Simulation summary

[r²SCAN] BiSI(010) slab [Pnma], 6.2 Å film: ionization potential (IP) = 5.83 eV [expt.: BiSI (Pnma): ionisation energy = 6.1 eV (approximate, BiOI contamination on sample surface)]
[PBE] intermetallic CoAgAl2 [P4/mmm]: average volume per atom = 14.1 Å3/atom
[PBE+D3(BJ)] BiSbTe3 [R3m], two-dimensional crystal, 3 layers: orientationally averaged effective hole mass (harmonic average) = 0.346 m_0
[HSE03] 2H-Ge(0001) slab, 16.5 Å film, hydrogen-capped: E_vac − E_CBM = 3.83 eV
[r2SCAN+SOC] HfTaCN [P1], Mo substituting for Hf (site 2 of 3), 1 in 6: mean density of states in a window of roughly ±0.4 eV centred on E_F = 0.295 states/eV per atom
[PBEsol] C15 CaAl2 [Fd-3m], Ge substituting for Al, 1 in 16: substitution energy = -0.32 eV
[PET-OMat-S (machine-learned potential)] TiWO4 [Pc]: bulk elastic modulus = 159 GPa
[r²SCAN] cerium cobalt silicide (CeCo2Si2) [I4/mmm], (100) facet, 3.9 Å film: E_vac − E_CBM = 3.88 eV
[PET-MAD-S 1.6 (machine-learned potential)] Lu2Sc2As3P [I4/mmm]: Voigt–Reuss–Hill shear modulus = 66.33 GPa, Hill Young's modulus E_H = 159.4 GPa, highest Γ-point phonon frequency of the simulation cell = 300.5 cm-1, enthalpy of mixing ΔH_mix from the P4/mmm end members LuScP2 and LuScAs2 = 7.297 meV/atom
[HSE06@PBE] hafnium zirconium selenide (Hf3ZrSe8) [P-3m1], two-dimensional crystal, 1 layer: ionization potential (IP) = 5.92 eV
[PBEsol] SnSeTe, arsenic substitutional on selenium (As(Se)) in a sheet, 14.3% As: distance between the outermost atomic planes = 3.542 angstrom, average distance from the dopant site to its 3 nearest neighbors = 2.679 angstrom, areal strain based on area per atom = -1.265 %
[PBE] Si6GeC5 [Pm]: mean density of states in a window of roughly ±0.4 eV centred on E_F = 0.084 states/eV per atom, enthalpy of mixing ΔH_mix from the Pm end members SiGe and SiC = -42.58 meV/atom
[PBEsol] GaAlPSb [R3m]: mean density of states in a window of roughly ±0.4 eV centred on E_F = 0.095 states/eV per atom
[r2SCAN+rVV10] PbSnSTe [R3m]: theoretical electronic band gap = 0.24 eV
[WC] BAlSb2 [R3m], Zn substituting for B, 1 in 7: mean density of states in a window of roughly ±0.4 eV centred on E_F = 0.125 states/eV per atom
[r2SCAN+rVV10] W4SeTe7 [Cm]: lattice constant a = 28.91 angstrom, cell length b = 3.508 angstrom, c = 6.073 angstrom
[PBE+D4] Ga2NP(11-20) slab [R3m], 3.5 Å film: E_vac − E_CBM = 3.29 eV
[PBE] GeSiO4 [Cmmm], (010) surface, 9.2 Å film: theoretical electronic band gap = 1.97 eV
[LDA] nickel silicide (NiSi2) [Fm-3m], (111) facet, 12.4 Å film: work function Φ = 4.70 eV [expt.: NiSi2 (Fm-3m): work function = 5.03 eV]
[LDA] indium gallium phosphide (In2GaP3) [Imm2], (100) facet, 6.0 Å film: E_vac − E_CBM = 5.01 eV
[PBEsol] TeO2(001) slab [P43212], 9.3 Å film: E_vac − E_CBM = 2.83 eV
[MACE-MPA-0+D3(BJ) (machine-learned potential)] ZrSnS2Se2 [Pm]: Voigt–Reuss–Hill shear modulus = 22.15 GPa, Hill Young's modulus E_H = 56.19 GPa, Poisson's ratio (Hill) = 0.268
[PBE] α-cristobalite SiO2 [P41212], (100) surface, 10.2 Å film: ionization potential (IP) = 7.12 eV [expt.: SiO2 (amorphous): ionisation energy = 9.4 eV]
[r²SCAN] Al10Sb5PAs4 [P1]: electron band mass = 0.35 m_0